Computed values

MACE-MPA-0 (machine-learned potential) predicts that LiHfPtTl (F-43m) has an aggregate compressional wave velocity VP of 4.020 km s⁻¹, an isotropic aggregate VS of 2.043 km s⁻¹ and a θD from the mean sound velocity of 263.6 K. MACE-MPA-0 (machine-learned potential) predicts that Mg2GeO4 (magnesium orthogermanate) (I-42m, no. 121) has a frequency of the lowest Γ-point optical mode (negative values denote imaginary frequencies) of 204.4 cm^-1.